[PW91] GeIr3Si2Ti3 (P-6): density of states N(E) averaged over approximately EF ± 0.2 eV = 0.757 states/eV per atom
[rev-vdW-DF2] NiBN2 (P-6m2), on the lattice of FeBN2: density of states N(E) averaged over approximately EF ± 0.2 eV = 0.431 states/eV per atom, maximum atom-resolved spin moment = 0.000 Bohr magnetons
[PW91] NaCl-type InTe: density of states N(E) averaged over approximately EF ± 0.2 eV = 0.509 states/eV per atom, average electron speed at the Fermi level = 9.135 10⁵ m/s
[DFT (PBE)] PdAgSn8 (C222): density of states N(E) averaged over approximately EF ± 0.2 eV = 0.448 states/eV per atom